compound  symmetry  system  method  remark  result
wurtzite AlN  P63mc  Hf on Al's site next to O on N's site, charge -1, spin 1/2, about Cs symmetry, nucleus: N with 4 Al at 1.88 to 1.92 Å, 3.53 Å from the atom with the most spin, mean of 2 alike  r2SCAN on HSE06 geometries  in a test radical the isotropic part was over 25% off the all-electron value  ¹⁴N Fermi contact hyperfine constant 16.1 MHz; axial part b of the ¹⁴N hyperfine interaction (A∥ = a$_{iso}$ + 2b) 1.17 MHz
wurtzite GaN  P63mc  Mg on Ga's site next to Mg on Ga's site, charge -1, spin 1/2, about Cs symmetry, nucleus: N with 2 Ga at 1.93 Å and 2 Mg at 2.10 to 2.14 Å, with the most spin  DD-PBE0 on HSE06 geometries  -  ¹⁴N Fermi contact hyperfine constant 16.7 MHz; axial part b of the ¹⁴N hyperfine interaction (A∥ = a$_{iso}$ + 2b) 30.9 MHz; C$_Q$(¹⁴N) 4.23 MHz; Voronoi spin population of the atom 0.659 electrons